Calculated properties

CaPdSi [P21/c], r2SCAN structure, axes b < a < c by LAK + Boltzmann transport with a constant mean free path (remark: the same calculation in r2SCAN missed its lab check) → apparent carrier concentration from the magnitude of the mean Hall coefficient at 295 K 4.09 ×10²² cm⁻³, Hall mobility per nanometre of carrier mean free path (T = 295 K) 0.564 cm2/V·s
bare CoSi₂(111) slab whose topmost trilayer is Si–Co–Si, Cl atom (bonded to Hf; one of 2 alike) of intact adsorbed HfCl4, adsorbed at a surface density of 0.91 × 10¹⁴ per cm² by RPBE ΔSCF on r2SCAN+rVV10 geometries (remark: not checked against measurements; at best metastable, as a reacted form is lower) → Cl 2p3/2 core-level shift (CLS) from Cl bound to Hf in gas-phase HfCl₄ after conversion to the vacuum scale by adding the adsorbate-free surface's work function -2.66 eV
SrTiO₃ perovskite (1 Al replacing Ti, 1 H interstitial, 8-f.u. cell), most stable configuration found, fully relaxed, P1 symmetry, pseudocubic a ≤ b ≤ c, clamped single-domain values at 0 K by r2SCAN+rVV10 with PBEsol's Born charges and ε∞ (remark: this method missed its lab check; a very soft mode makes the permittivity uncertain along one axis; functionals disagree over twofold along one direction; the cell is polar, so this may be a frozen ferroelectric's response; omits the quantum motion that keeps real SrTiO3 non-polar) → smallest principal component of the static permittivity tensor 116, intermediate principal static dielectric constant 125, max. principal static k-value 520
amorphous Si₃N₄, surface groups: 4.3 NH₂/nm² + 4.3 NH/nm², tetrakis(dimethylamido)hafnium adsorbed on a full inhibitor layer of acetylacetone (enol) (bound by Hacac + NH2* → C5H7O2* + NH3; 3.4 per nm²), less one molecule per cell,, 10 Pa gas pressure, 1.16 nm² cell by transition-state theory on rev-vdW-DF2//r2SCAN+rVV10 (remark: not checked against measurements; one patch of a glass that a learned potential made; the slab has a lower form; with estimated vibrations) → log10 θeq of the intact molecule at 250 °C, neglecting reactions -11.4
monoclinic ordered Sc₀.₁₂₅Al₀.₈₇₅N [Cm], Ni interstitial defect (Niᵢ), alloy with an ordered atomic arrangement by r2SCAN with HSE06 band edges (remark: a lower state may be missing; less sure for a partly filled d or f shell; the host's gap may be too narrow) → (+/2+) double donor level above the valence band 2.08 eV, (+/2+) double donor level below the conduction band 3.27 eV, (0/+) donor level above the valence band 2.92 eV, donor ionization energy (0/+) 2.42 eV
diamond cubic Si [Fd-3m], Be substitutional (Be_Si), M_tot = 1 μ_B at q = -1, M_tot = 0 μ_B at q = -2 by HISS (remark: such values missed their lab check) → photon energy of vertical emission on electron capture at charge -1, if radiative 0.57 eV, vertical absorption energy for exciting an electron from the defect at charge -2 to the conduction band 1.02 eV, vertical PL energy, valence band hole captured by the defect at q = -2 0.40 eV, vertical photoionisation energy for hole release from charge state -1 0.85 eV
first transition state in the aqueous oxidation of the Si-H bond of Si(OSiH3)3-H (a cluster model of silicon's native oxide) by peracetic acid, 3 further explicit waters, etchant at 1 mol/L, multistep oxidation; at this point: Si-O forms and H transfer by ωB97M-V/SMD//B3LYP-D4 → Wiberg index of the scissile Si–H bond to the leaving group 0.81, q_IAO(central Si) 1.61 e, intrinsic atomic orbital (IAO) charge of the departing hydrogen -0.21 e, Wiberg bond order of the Si–O bond being formed 0.33
gas-phase ion-pair formation e⁻ + InBr3(py) → InBr2(py)⁺ + Br⁻ + e⁻, py: pyridine by PBE0-D3(BJ)//ωB97X-D3(BJ) (remark: not checked against measurements) → Eth (thermochemical, 0 K) 6.50 eV
amorphous indium gallium zinc oxide with an atomic ratio of In:Ga:Zn = 3:1:2, Ga atom (bonded to 4 O; 3.91 Å from the defect) at an O vacancy holding two H (charge 0; as two H on metals; the missing O was bonded to 4 In; nearest metals In at 1.9 Å, In at 2.2 Å, In at 2.4 Å, In at 2.4 Å and Ga at 3.4 Å) by r2SCAN (remark: not checked against measurements; a learned potential made the glass; with the core hole its sign may differ) → Ga 1s binding energy shift in the initial-state approximation, relative to the Ga mean in the pristine film 0.30 eV, initial-state gallium 1s core-electron binding energy minus that of the same atom without the defect 0.05 eV
CNH₂(ads) → CNH(ads) + H(ads) on Si-terminated C54-phase TiSi₂(111) by harmonic transition-state theory on optB88-vdW//rev-vdW-DF2 (remark: the same calculation in rev-vdW-DF2 missed its lab check on barriers; the surface itself rearranges) → base-10 logarithm of the per-site reverse rate constant in s⁻¹ at 300 °C and unit coverages 4.9
monoclinic ZrO₂ [P2₁/c], Mg replacing Zr (Mg_Zr), charge 0, atom: O with 1 O at 1.49 Å, 1 Mg at 2.06 Å and 1 Zr at 2.22 Å, 2.1 Å from the defect by HSE06 ΔSCF on r2SCAN geometries (remark: such values missed their lab check) → O 1s core-level shift relative to the same site in the perfect crystal 2.30 eV, ΔEB(O 1s) relative to the perfect-crystal O site average 2.05 eV
gaseous RhClBr, name: bromochlororhodium by ωB97X-D3(BJ) → stockholder (Hirshfeld) charge on Rh 0.47 e, stockholder (Hirshfeld) charge on Cl -0.25 e, stockholder (Hirshfeld) charge on Br -0.22 e, Hirshfeld spin population on the Rh atom 2.39, Hirshfeld spin population on the Cl atom 0.30, Hirshfeld spin population on the Br atom 0.31